DFT results

Calculations on an O atom (bonded to 1 In, 1 Ga and 1 Zn; to 2 In, 1 Ga and 1 Zn without the defect; 1.60 Å from the defect) at interstitial H (charge -1; as a hydroxyl; nearest metals Ga at 2.3 Å, Zn at 2.5 Å, Zn at 2.6 Å, In at 3.0 Å and Zn at 3.1 Å) in amorphous InGaZnO4 (cooled at 3 K/ps) with LAK on r2SCAN geometries (remark: such values missed their lab check; a learned potential made the glass; it may ionize in a larger cell; metals trap two of the electrons, and in HSE06 such forms are almost never as stable as charge +1; the sign means little, as η is near 1) yield a C_Q (e²qQ/h) of ¹⁷O of -3.56 MHz. Calculations on an O vacancy with one H inside, in amorphous GaZnO (cation ratio Ga:Zn = 1:1) (0 charge state, H–Zn bond lengths 1.68 Å and 1.72 Å, shortest H···O distance 2.60 Å) with r²SCAN (remark: a learned potential made the glass) yield a Bader charge of H of -0.44 e.